DFT results

## CaNiIn4 (Cmcm)
phonons alone in r2SCAN, at 300 K results
mean free path of electrons at 300 K in r2SCAN: 12.0 nm

## LiHF2 (lithium hydrogen fluoride) (Pnnm)
HSE06 results
calculated band gap: 11.1 eV